When near-interfacial H_i defect in an a-HfO$_{2}$/a-Al$_{2}$O$_{3}$ stack (2.7 Å from interface 1 in a-HfO$_{2}$, bonded to 1 O for q = +1 and to 2 Hf for q = -1, E$_{F}$ at the VBM of a-HfO$_{2}$, relative to H$_{2}$ molecules) is calculated with DFT (r2SCAN) (remark: one site in one model; the H stays a proton, with its electrons on the stack's own atoms; not checked against measurements), the formation energy (q = 0) is 1.76 eV.
We ran optB88-vdW//rev-vdW-DF2 on CCHCHC adsorbate on Ni$_{2}$Al$_{3}$(10$\bar{1}$1), Al-terminated (remark: the same calculation in rev-vdW-DF2 missed its lab check) and found that its formation energy w.r.t. CH$_{4}$(g) + H$_{2}$(g) is 4.49 eV.
We ran rev-vdW-DF2 on HCOO on Ir(211) at an initial Cp coverage of 1.6 nm⁻² (supercell area of 1.82 nm²) (remark: this method missed its lab check on clean surfaces) and found that its formation energy (gas-phase references: H$_{2}$O, CH$_{4}$, H$_{2}$) is 0.45 eV.
When an O vacancy near the interface between amorphous Al$_{2}$O$_{3}$ and bixbyite In$_{2}$O$_{3}$(001), Al$_{2}$O$_{3}$ on top (5.1 Å into the amorphous Al2O3 from interface 2, at a site bonded to 3 Al, Fermi level at the VBM of bixbyite In2O3, against O2 molecules) is calculated with DFT (r2SCAN) (remark: one site in one model; not checked against measurements), the formation energy (q = +1) is 4.08 eV and the formation energy (q = 0) is 7.06 eV.
We ran optB88-vdW//rev-vdW-DF2 on AlH(CH$_{3}$) on Al/Ir-terminated IrAl(110) with 7.8 preadsorbed Cl atoms/nm² (supercell area of 1.02 nm²) (remark: the same calculation in rev-vdW-DF2 missed its lab check on clean surfaces; the layer rearranges into a higher form than its reference, and a lower one may exist) and found that its formation energy relative to Al(s) and CH$_{4}$(g) is -1.64 eV.
When interstitial O in amorphous In-Ga-O with an In/Ga atomic ratio of 2/1 (at a site where it rests at charge 0 as a peroxide ion, with O bonded to In at 2.18 Å, In at 2.23 Å, In at 2.26 Å, and O bonded to In at 2.17 Å, In at 2.43 Å, In at 2.56 Å, Fermi level at the conduction band minimum, against ½O2) is calculated with HSE06 (relaxed in HSE06) (remark: a learned potential made the glass; not checked against measurements, and a related check on crystals missed; one site in one model; a lower form of another sort isn't counted), the defect formation energy, q = -1 is 0.78 eV.
When CH$_{3}$CH$_{2}$O(ads) on Mo(110) with an initial acetylacetonate coverage of 2.3 per nm² (1.75 nm² cell, acac: acetylacetonate) is calculated with RPBE//rev-vdW-DF2 (remark: the same calculation in rev-vdW-DF2 missed its lab check on clean surfaces; the layer has a lower arrangement that the search missed), the formation energy (gas-phase references: CH$_{4}$, H$_{2}$O, H$_{2}$) is 1.46 eV.
We ran DD-PBE0 on an O vacancy in amorphous Sn-Zn oxide (Sn:Zn = 2:1) (mean over sites, Fermi level at the conduction band minimum, against ½O2) (remark: a learned potential made the glass; not checked against measurements) and found that its defect formation energy, q = +2 is 3.11 eV.
We ran RPBE//rev-vdW-DF2 on CF$_{3}$C(O)CHC(CF$_{2}$)OH* on Al/Cu-terminated η2-CuAl(001), Miller indices in the b < c < a setting (remark: the same calculation in rev-vdW-DF2 missed its lab check; some starts fell apart, so it may be short-lived) and found that its formation energy w.r.t. H$_{2}$O(g) + CH$_{4}$(g) + HF(g) + H$_{2}$(g) is 10.30 eV.
We ran RPBE//rev-vdW-DF2 on SiH3SiH2SiH2 adsorbed on Si-terminated CoSi2(111) precovered with 2.7 Me-amd per nm² (1.49 nm² cell, Me-amd: N,N'-dimethylacetamidinate) (remark: the same calculation in rev-vdW-DF2 missed its lab check on clean surfaces; the layer has a lower arrangement that the search missed) and found that its formation energy w.r.t. SiH$_{4}$(g) + H$_{2}$(g) is 0.48 eV.
When Al(C$_{2}$H$_{5}$) on the mixed aluminum/ruthenium-terminated RuAl (110) surface is calculated with rev-vdW-DF2 (remark: this method missed its lab check), the formation energy relative to Al(s), CH$_{4}$(g) and H$_{2}$(g) is -0.21 eV.
We ran hybrid DFT (HSE06) on an O vacancy near the interface of HfO2 on In-terminated InP(001) (3.3 Å into the amorphous HfO2 from interface 1, the upper cation-terminated (001) face of InP against HfO2, at a site bonded to 4 Hf, Fermi level at the VBM of InP, against O2 molecules) (remark: one site in one model; not converged with the cell's size; a lower structure may be missing; not checked against measurements) and found that its formation energy (q = +2) is -0.63 eV.
We ran optB86b-vdW on r2SCAN geometries on a neutral Ti monovacancy ($\mathrm{V_{Ti}}$) in TiSi (titanium monosilicide) in Pnma, orthorhombic (chemical potentials bounded by the elemental phases or spontaneous vacancy formation, competing compounds not considered) (remark: not checked against measurements) and found that its energy of formation at Ti-rich chemical potentials is 3.26 eV and its energy of formation at Si-rich chemical potentials is 1.71 eV.
We ran RPBE//rev-vdW-DF2 on monatomic hydrogen adsorbed on the Si-terminated (112) facet of tetragonal-phase WSi$_{2}$ after adsorption of 18.5 tungsten atoms per square nanometer (supercell area of 1.24 nm²) (remark: the same calculation in rev-vdW-DF2 missed its lab check on clean surfaces; the layer is metastable) and found that its ΔE$_{form}$, H$_{2}$(g) reference is -0.91 eV and its change in E$_{ads}$ with respect to the pristine surface (positive = less strongly bound) is -0.39 eV.
When a germanium vacancy close to the interface between SiO$_{2}$ and Si$_{0.5}$Ge$_{0.5}$(001) strained to the Si lattice constant (d = 2.0 Å into Si$_{0.5}$Ge$_{0.5}$, interface 2, 1 Ge + 3 Si neighbours bonded to the site, E$_{F}$ at VBM of Si$_{0.5}$Ge$_{0.5}$, Ge reference) is calculated with hybrid DFT (HSE06) (remark: one site in one model; a nearby site is lower; a lower state of another sort isn't counted; the defect moves or rebonds away from this site; includes a wider rearrangement of the stack; not checked against measurements), the formation energy (q = -2) is 4.03 eV.
We ran HISS on a silicon monovacancy near the interface of Si$_{2}$N$_{2}$O with the (001) face of silicon (4-fold Si-coordinated site in Si, 2.3 Å away from interface 1, E$_{F}$ = E$_{V}$(Si), μ from elemental Si) (remark: one site in one model; a nearby site is lower; a lower state of another sort isn't counted; not checked against measurements) and found that its formation energy (q = -1) is 5.22 eV.
When SiH$_{3}$SiH$_{2}$SiH$_{2}$ adsorbed on the CH$_{2}$CHCH$_{2}$-precovered (3.4 nm⁻²), Co/Si-terminated CoSi(100) surface (supercell area of 1.17 nm²) is calculated with optB88-vdW//rev-vdW-DF2 (remark: the same calculation in rev-vdW-DF2 missed its lab check on clean surfaces; the layer rearranges into a higher form than its reference, and a lower one may exist), the formation energy w.r.t. SiH$_{4}$(g) + H$_{2}$(g) is -0.89 eV.
We ran hybrid DFT (HSE06) on a near-interface Si vacancy, HfO$_{2}$/SiO$_{2}$ on (001) Si (4.4 Å into the Si from interface 1, upper (001) face of Si against SiO$_{2}$, site bonded to 4 Si, E$_{F}$ at the Si VBM, vs. Si) (remark: one site in one model; a nearby site is lower; a lower state of another sort isn't counted; a broken-symmetry spin state; not checked against measurements) and found that its formation energy (q = 0) is 4.10 eV.
When CH$_{2}$OH* on CO-precovered Ru(0001), 9.8 CO nm⁻² (supercell area of 1.02 nm²) is calculated with optB88-vdW//rev-vdW-DF2 (remark: the same calculation in rev-vdW-DF2 missed its lab check on clean surfaces), the formation energy (gas-phase references: CH$_{4}$, H$_{2}$O, H$_{2}$) is 0.84 eV and the change in E$_{ads}$ with respect to the pristine surface (positive = less strongly bound) is 0.02 eV.
When an O vacancy in amorphous In-Mg-Zn oxide (In:Mg:Zn = 3:1:2) (mean over sites, Fermi level at the conduction band minimum, against ½O2) is calculated with hybrid DFT (HSE06) (remark: a learned potential made the glass; not checked against measurements), the defect formation energy, q = +2 is 2.42 eV.
When interstitial O near the interface of amorphous Al2O3 on amorphous SiO2 (0.1 Å into the amorphous SiO2 from interface 2, bonded to 1 Al + 1 O at charge +1, bonded to 3 Al at charge -2, Fermi level at the VBM of amorphous Al2O3, against O2 molecules) is calculated with DFT (r2SCAN) (remark: one site in one model; not checked against measurements), the formation energy (q = 0) is 0.69 eV, the formation energy (q = -1) is 1.43 eV and the formation energy (q = -2) is 2.04 eV.
We ran rev-vdW-DF2 on CCHCHCHCHCC on the Al/Cu-terminated (101) facet of the θ phase of CuAl$_{2}$ (remark: this method missed its lab check) and found that its formation energy w.r.t. CH$_{4}$(g) + H$_{2}$(g) is 10.03 eV.
We ran DFT (r2SCAN) on near-interfacial O_i defect in an a-Al$_{2}$O$_{3}$/a-InGa$_{3}$Zn$_{2}$O$_{8}$ stack (5.4 Å deep in a-Al$_{2}$O$_{3}$ from interface 1, 1 Al + 1 O bonded in charge state 0, 3 Al bonded in charge state -2, E$_{F}$ = VBM of amorphous InGa$_{3}$Zn$_{2}$O$_{8}$, O$_{2}$-molecule chemical potential) (remark: one site in one model; not checked against measurements) and found that its formation energy (q = 0) is 0.84 eV, its formation energy (q = -1) is 2.35 eV and its formation energy (q = -2) is 2.85 eV.
When near-interfacial H_i defect in an a-La$_{2}$O$_{3}$/a-HfO$_{2}$ stack (2.6 Å deep in amorphous HfO$_{2}$ measured from interface 1, site bonded to 1 O for charge +1 and to 1 Hf + 2 La for charge -1, Fermi level at the VBM of amorphous La$_{2}$O$_{3}$, H$_{2}$ molecules as reservoir) is calculated with HISS (remark: one site in one model; its depth differs with its charge; not checked against measurements), the formation energy (q = -1) is 3.70 eV.